Computed values

alpha-MoB2 (space group P6/mmm) by r2SCAN+rVV10 → density of states within about 0.4 eV of the Fermi level 0.468 states/eV per atom
Ge10Si5C (space group P1), neutral Si vacancy (site 3 of 5), 32-atom cell by r2SCAN meta-GGA → density of states within about 0.4 eV of the Fermi level 0.149 states/eV per atom
ZrCoSi (space group P4/nmm), As-on-Si substitution (AsSi), substituted fraction x = 1/8 by HSE06 hybrid DFT → density of states within about 0.4 eV of the Fermi level 0.436 states/eV per atom
TiRuAl5 (space group P4/mmm), Zr-on-Ti substitution (ZrTi), substituted fraction x = 1/4 by HSE06 hybrid DFT → density of states within about 0.4 eV of the Fermi level 0.310 states/eV per atom